First-principles data

cubic Co4MgSc (100) (F-43m, cubic), outermost layer half a layer of Mg, subsurface 2 Co / r2SCAN / half the trace of the surface stress tensor (tensile positive): 1.9 N/m
rhombohedral ZrY2CaO6 (R3, rhombohedral), oxygen vacancy, site 9b at 0.06 0.67 0.27 / HSE06 (remark: further charges may be stable) / (+2/+1) CTL above the VBM: 3.33 eV / (+2/+1) CTL below the CBM: 2.90 eV / (+1/0) CTL above the VBM: 4.41 eV / (+1/0) CTL below the CBM: 1.82 eV / (0/-1) CTL above the VBM: 5.75 eV / (0/-1) CTL below the CBM: 0.48 eV
rhombohedral Y6TeO12 (R-3, rhombohedral), substitutional antimony impurity at the tellurium site, in the growth that favours it most / r²SCAN with HSE06 band edges (remark: further charges may be stable) / defect formation energy at mid-gap: -0.36 eV
CaAlO(BO3) (Ccc2), Al on B's site / HSE06 / (+2/+1) CTL above the VBM: 0.57 eV / (+2/+1) CTL below the CBM: 6.02 eV / (+1/0) CTL above the VBM: 0.62 eV / (+1/0) CTL below the CBM: 5.96 eV / (0/-1) CTL above the VBM: 6.37 eV / (0/-1) CTL below the CBM: 0.21 eV